Calculated properties

SrCa3Zn2N4 (Amm2), -0.75% biaxial strain in the (001) plane; PBEsol; atomic volume: 16 Å³/atom
potassium iodide, sheet; LDA; electron affinity: 1.9 eV
ordered Ga0.5Al0.5N (P3m1); PBE; relative energy vs. the Pmn21 polymorph: 2.56 meV/atom
tantalum nitride (P63/mmc), cell parameters taken from MoN; AM05; DOS near E_F (about ±0.2 eV): 0.260 states/eV per atom; Fermi velocity averaged over the Fermi surface: 5.026 10⁵ m/s
Na4BiFe3O8 (R-3m); PBE+U; maximum spin magnetic moment on a single atom: 4.260 μ_B
GeSi5C5Sn (Cm); PET-MAD-S 1.6 (machine-learned potential) (remark: without LO-TO splitting); highest phonon wavenumber at q = 0 (without LO–TO splitting): 815 cm⁻¹
GeSiN2 (P3m1); PBE+D3(BJ); calculated min. direct gap: 1.452 eV
AuGa3 (Amm2), +4.5% shear, axes [010] and [100]; MACE-MPA-0 (machine-learned potential); E_strain: 0.815 meV/atom; σ_shear: 0.304 GPa
NaAgTe (P4/nmm); PET-OMAD-S (machine-learned potential); formation energy per atom: -0.5 eV/atom
Pb2HfTiO6 (Pmm2); HSE06; calculated min. direct gap: 3.691 eV
aluminum sulfide (R-3c), +2% biaxial strain parallel to (0001); PBE (remark: without LO-TO splitting); highest phonon wavenumber at q = 0 (without LO–TO splitting): 381 cm⁻¹
AlInGa2As4 (P-4m2), -2.25% uniaxial strain along [110]; MACE-MPA-0 (machine-learned potential); atomic volume: 25 Å³/atom
AlInGa2Sb4 (Pm), -1.6% biaxial strain parallel to (001); PBE (remark: doubtful: the k-mesh, or the interpolation on it, may be too coarse); c-axis lattice parameter: 9.048 Å; mass per unit volume: 5.160 g/cm3; avg. NN distance r_NN: 2.695 Å; min. In–1NN distance: 2.808 Å; distance from In to its farthest first-shell neighbor: 2.842 Å; strain perpendicular to the (001) plane: 0.913 %
LiNbSO (Pmm2), uniaxial strain ∥ [100]: -0.8%; PBEsol; DOS near E_F (about ±0.2 eV): 0.308 states/eV per atom; Fermi velocity averaged over the Fermi surface: 2.895 10⁵ m/s
Ti3Mo3C4Si2 (P3m1), on the lattice of Ti3Ta3C4Si2; LDA; DOS near E_F (about ±0.4 eV): 0.532 states/eV per atom
HfWN2 (P-6m2), uniaxial strain ∥ [1-100]: -1.5%; r²SCAN; lattice parameter a: 3.119 Å; c-axis lattice parameter: 10.30 Å; mass per unit volume: 14.78 g/cm3; avg. NN distance r_NN: 2.187 Å; min. W–1NN distance: 2.159 Å; distance from W to its farthest first-shell neighbor: 2.254 Å